AM05+U predicts that tetragonal AgCuSc2Se4 (space group I-42m) has a V/N of 25.3 Å^3/atom. PET-MAD-S 1.6 (machine-learned potential) predicts that tetragonal AuCu2In (space group P4/mmm) (remark: without LO-TO splitting) has a highest-frequency Γ mode without LO–TO splitting of 185 cm⁻¹. PET-OMat-S (machine-learned potential) predicts that rhombohedral RbCoF6 (space group R-3m) (on the lattice of RbIrF6) has a lowest q = 0 optical phonon frequency ν_opt (minus sign if imaginary) of -337.5 cm⁻¹. DFT (r2SCAN) predicts that BeO (space group P42/mnm) (+4.5% uniaxial strain along [100]) has a lowest q = 0 optical phonon frequency ν_opt (minus sign if imaginary) of 204.1 cm⁻¹, an average high-frequency dielectric constant of 2.885 and a polarization-averaged long-wavelength refractive index of 1.699. Experiment gives unstrained BeO (P63mc) an electronic permittivity of 3 (optical dielectric constant). Experiment gives unstrained BeO (bromellite (wurtzite type), P63mc) a refractive index of 1.719 (at 589 nm). DFT (r2SCAN) gives trigonal Mg2Lu3In (space group P-3m1) a V/N of 25.0 Å^3/atom. DD-RSH-CAM gives ScI3 (space group R-3) (-1.5% biaxial strain in the (0001) plane) a calculated band gap Eg of 3.71 eV. hybrid DFT (HSE06) gives hexagonal CsAcSe2 (space group P63/mmc) (+0.8% biaxial strain in the (11-20) plane) a calculated band gap Eg of 3.30 eV. DFT (r2SCAN) gives monoclinic ordered In0.25Ga0.25Al0.5Sb0.5As0.5 (space group Cm) a formation enthalpy of -0.35 eV per atom. WC predicts that monoclinic Au3CuAg2 (space group C2/m) (-1.5% uniaxial strain along [010]) has a density of states within about 0.2 eV of the Fermi energy of 0.260 states/eV per atom. DFT (r2SCAN) predicts that B2PSb (space group R3m) (+0.5% uniaxial strain along [0001]) (remark: without LO-TO splitting) has a highest-frequency Γ mode without LO–TO splitting of 778 cm⁻¹. DFT-PBEsol gives trigonal VMo2AlN4 (space group P3m1) a formation enthalpy of -0.75 eV per atom. DFT (r2SCAN) gives hexagonal Ag2CoSn (space group P63/mmc) (remark: doubtful) a formation enthalpy of 0.27 eV per atom.